With DFT-HSE06, we obtain for Sb on Ga's site in luzonite Ga3AlAs4 [P-43m] (an ordered alloy, with the pure elements as reservoirs) (remark: not checked against measurements) a defect formation energy E^f for a mid-gap Fermi level of 2.58 eV, a lowest-formation-energy charge state at midgap of 1 e, a formation energy in the +2 charge state with the Fermi level at the valence band maximum of 0.92 eV, a formation energy in the +1 charge state with the Fermi level at the valence band maximum of 1.74 eV and a formation energy in the 0 charge state with the Fermi level at the valence band maximum of 2.94 eV. Calculations on substitutional N on the Si site at the C core of the vacancy Frank partial in SiC [P63mc] (4H polytype, b = 1/4[0001], ξ along ⟨11-20⟩, faulted (0001) plane, lowest-energy core among those searched, 12.3 Å line length per defect) with HSE06 on r²SCAN geometries (remark: the same calculation in r2SCAN missed its lab check in Si; the clean core has a lower form, which was corrected for) yield a defect–dislocation interaction energy, attraction counted as positive, Fermi energy 0.74 eV above the valence band edge of 3.81 eV and a defect–dislocation interaction energy, attraction counted as positive, Fermi energy 2.27 eV above the valence band edge of 3.89 eV. Calculations on decomposition of adsorbed CHCHCCHCHC to adsorbed CHCHCCH and adsorbed CHC on the Rh(100) surface with r²SCAN+rVV10//rev-vdW-DF2 (remark: the same calculation in rev-vdW-DF2 missed its lab check) yield an energy barrier for the surface reaction from the adsorbed initial state of 1.00 eV. Calculations on gaseous SiF3OC(CH3)(O) with ωB97X-D3(BJ) yield a μ_tot of 3.17 D. With LAK on r²SCAN geometries, we obtain for an O atom (bonded to 3 Ga at 1.86 to 1.88 Å) in In-Ga-Zn oxide (amorphous, 1:4:1 metal atomic ratio) (undefected host, quenched structure no. 3) (remark: such values missed their lab check; a learned potential made the glass) an electric quadrupole coupling constant C_Q of the O-17 nucleus of 4.82 MHz. With DFT-r2SCAN, we obtain for LiF [Fm-3m] (under uniaxial tension along [111], all other stress components relaxed) (remark: past the first instability in r2SCAN) a separation of the lithium–fluorine neighbours most extended by the load at 47.5% applied tensile strain of 2.398 Å, a separation of the lithium–fluorine neighbours most extended by the load at 50% applied tensile strain of 2.427 Å, a separation of the lithium–fluorine neighbours most extended by the load at 52.5% applied tensile strain of 2.455 Å, a separation of the lithium–fluorine neighbours most extended by the load at 55% applied tensile strain of 2.483 Å and a separation of the lithium–fluorine neighbours most extended by the load at 57.5% applied tensile strain of 2.515 Å. Calculations on N_P–V_P in zinc-blende GaP (charge 0, spin 1/2, about C1 symmetry, nucleus: P with 4 Ga at 2.35 to 2.45 Å, 2.45 Å from the atom with the most spin) with DFT-HSE06 (remark: this charge is never the stable one; the isotropic part lacks core polarization) yield an isotropic ³¹P hyperfine coupling constant of 154 MHz and a dipolar ³¹P hyperfine coupling T (A∥ = A_iso + 2T) of 18.0 MHz. Calculations on the aqueous oxidation of the Si-Sb bond of SiH2(OH)-SbH2 (a cluster model of antimony-doped silicon) by HO2⁻ (extra explicit H2O: 3, etchant: 1 mol/L, reaction type: multistep oxidation) with ωB97M-V/SMD//B3LYP-D4 (remark: this method missed its lab check; the change with temperature is unreliable) yield a Gibbs free energy of activation ΔG‡ at 80 °C for the greatest climb from the reactants or any previously reached minimum (whether or not on the path) of 54.3 kJ mol⁻¹ and a common logarithm of the transition-state theory (TST) rate per bond per second in 1 molar etchant at 80 °C of 4.8. Calculations on TiSi2 (Strukturbericht C54), (113) twin boundary, Co on Si site (lowest-energy site, 0.72 nm² per solute atom, axes labelled so a < b < c) with DFT-r2SCAN yield a solute-to-nearest-Si distance for the Co solute of 2.22 Å, a solute-to-nearest-Ti distance for the Co solute of 2.57 Å, a net Bader charge of the Co solute of -1.07 e, a Hirshfeld magnetic moment of the cobalt solute of 0.00 Bohr magnetons and a Co solute Voronoi volume of 11.3 Å3. With DFT-HSE06, we obtain for Cl adatom (on Se face) on free-standing Janus 2H-MoSSe monolayer (remark: such sites, shapes and spins missed their lab check) a height of chlorine above the surface atomic plane of the 2D layer (charge state 0) of 2.49 Å, a net Bader charge of Cl in the 0 charge state of -0.38 e, a total magnetic moment (spin only) in charge state -1 of 0.0 Bohr magnetons, a distance from Cl to the nearest Se atom, charge state q = -1 of 3.11 Å, a height of chlorine above the surface atomic plane of the 2D layer (charge state -1) of 2.51 Å and a net Bader charge of Cl in the -1 charge state of -0.74 e. With r²SCAN ΔSCF, we obtain for As_B–V_B in cubic BAs (charge -1, atom: B with 4 As at 2.05 to 2.08 Å, 3.4 Å from the defect) (remark: such values missed their lab check, which had only other elements; one k-point can split like atoms by about 0.3 eV) a B 1s core-electron binding energy shift (ΔCEBE) relative to the pristine lattice of -0.69 eV, a B 1s initial-state CLS vs. defect-free bulk of -0.68 eV and a screening contribution to the B 1s binding-energy shift with respect to the pristine crystal of -0.01 eV. Calculations on vacant O site near the junction of GeO2 with the (110) surface of Ge (a-GeO2 side, 5.2 Å from interface 1, site with 2 Ge nearest neighbors) with HISS (remark: one site in one model; one charge is only metastable; the same calculation in HSE06 missed its lab check) yield a defect level (+2/+1) above EV of germanium of -0.17 eV, a defect level (+2/0) above EV of germanium of -0.83 eV and a defect level (+1/0) above EV of germanium of -1.48 eV. Calculations on CH3OH adsorbed on Ru(0001) precovered with 1.3 cod per nm² (1.59 nm² cell, cod: 1,5-cyclooctadiene) with optB88-vdW//rev-vdW-DF2 (remark: the same calculation in rev-vdW-DF2 missed its lab check on clean surfaces) yield an adsorption energy, with more negative values meaning stronger binding of -0.66 eV. With r²SCAN+rVV10, we obtain for polar orthorhombic (Pca21) Hf0.5Zr0.5O2 with Ga on 3.12% of the cation sites and P on 3.12% of the cation sites (stress-free, one quasi-random Hf15Zr15GaPO64 cell) a tr(ε^S)/3 (static, relative) of 23.8, a static relative permittivity εr along the long axis a at constant strain of 19.8, a clamped static relative permittivity along b of 24.8 and a static dielectric tensor component ε33 at fixed strain, with 3 along the polar axis c of 26.8. With r²SCAN+rVV10, we obtain for the band of the symmetric C-H stretch of CH2 bonded to C and Ru (2 modes per cell) at the reacting site after the step Ru(dmbd)(CO)3 → Ru(dmbd)(CO)2* + CO* (dmbd = 2,3-dimethylbutadiene) on bare Al(111) (1.1 nm² cell) (remark: the product may have lower forms) a mean bond length ⟨r⟩ of the stretching bonds of 1.086 Å and a longitudinal Cartesian force constant between the bonded atoms of 31.8 eV/Å². With ωB97X-D3(BJ), we obtain for the vapor-phase conversion of IrCl3 to Ir((CH3)3CNH)Cl2 by protonolysis with (CH3)3CNH2 (byproduct HCl) a distance between the Ir and Cl atoms of the reacting bond in the first reactant of 2.18 Å, a BO_Mayer(Ir–Cl) of the reacting bond in reactant 1 of 1.14, a net charge on the Ir atom in reactant 1 by Hirshfeld partitioning of 0.28 e, a r(H-N) for the reacting bond of reactant 2 of 1.02 Å and a Mayer's bond order for the reacting hydrogen-nitrogen bond in the second-listed reactant of 0.99.